* gaseous GaF3(OMe2)⁻, doublet, in loosely held pieces, anion of: (dimethyl ether)trifluorogallium: ωB97X-D3(BJ) shortest Ga–F distance 1.829 Å, r(Ga-O) 4.582 Å
* gaseous GaF3(SMe2)⁻, doublet, in loosely held pieces, anion of: (dimethyl sulfide)trifluorogallium: ωB97X-D3(BJ) shortest Ga–F distance 1.803 Å, r(Ga-S) 2.244 Å